rutile MgF$_{2}$ (P4$_{2}$/mnm, tetragonal), interstitial silver; r²SCAN with HSE06 band edges (remark: a lower state may be missing; an unsure finite-size correction; the guest may have taken a host atom's site; such peaks were too low in GaN); emission maximum assuming radiative electron capture by a center of charge +2: 5.29 eV
Ga$_{3}$AlP$_{4}$ (P-43m, cubic), barium replacing aluminum, alloy with an ordered atomic arrangement; r²SCAN with HSE06 band edges (remark: such peaks were too low in GaN; this method missed its lab check on levels); emission maximum assuming radiative electron capture by a center of charge 0: 0.97 eV
Al$_{8}$SbAs$_{7}$ (F-43m, cubic), tin replacing arsenic, ordered alloy, 24g site, 4 Al neighbours at a mean 2.47 Å; r²SCAN with HSE06 band edges (remark: such peaks were too low in GaN; this method missed its lab check on levels); emission peak energy for radiative hole capture in charge state -1: 0.68 eV
rhombohedral Bi2Te3 (R-3m), W on Bi's site; r²SCAN+rVV10 with HSE06 band edges (remark: a charge may not be stable; such peaks were too low in GaN; this method missed its lab check on levels); emission maximum assuming radiative electron capture by a center of charge +1: 0.48 eV
InAl$_{7}$N$_{8}$ (Cm, monoclinic), vanadium replacing aluminum, chemically ordered alloy, 4b site, 4 N neighbors, mean bond length 1.90 Å; r²SCAN with HSE06 band edges (remark: such peaks were too low in GaN; this method missed its lab check on levels); emission peak energy for radiative hole capture in charge state 0: 1.78 eV
GaAl$_{3}$P$_{4}$ (P-43m, cubic), niobium replacing aluminum, alloy with an ordered atomic arrangement; r²SCAN with HSE06 band edges (remark: such peaks were too low in GaN); emission maximum assuming radiative electron capture by a center of charge +1: 1.14 eV
zinc blende CdS (F-43m, cubic), platinum replacing cadmium; r²SCAN with HSE06 band edges (remark: such peaks were too low in GaN); emission maximum assuming radiative electron capture by a center of charge +1: 0.94 eV
luzonite-type Ga$_{3}$AlAs$_{4}$, sodium replacing gallium, alloy with an ordered atomic arrangement; r²SCAN with HSE06 band edges (remark: such peaks were too low in GaN); emission maximum assuming radiative electron capture by a center of charge -1: 0.80 eV
2H-MoTe$_{2}$ (P6$_{3}$/mmc, hexagonal), iridium replacing molybdenum; r²SCAN+rVV10 with HSE06 band edges (remark: such peaks were too low in GaN); emission maximum assuming radiative electron capture by a center of charge +1: 0.54 eV
3R-MoS2 (R3m), Be on Mo's site; r²SCAN+rVV10 with HSE06 band edges (remark: a lower state may be missing; such peaks were too low in GaN); emission peak energy for radiative hole capture in charge state -2: 0.86 eV
MgZn$_{7}$Se$_{8}$ (F-43m, cubic), tantalum replacing magnesium, alloy with an ordered atomic arrangement; r²SCAN with HSE06 band edges (remark: such peaks were too low in GaN); emission maximum assuming radiative electron capture by a center of charge +2: 1.24 eV
PbZrO$_{3}$ (Pbam, orthorhombic), interstitial gold; r²SCAN with HSE06 band edges (remark: a lower state may be missing; the carriers may be the host's own; such peaks were too low in GaN); emission peak energy for radiative hole capture in charge state -1: 1.44 eV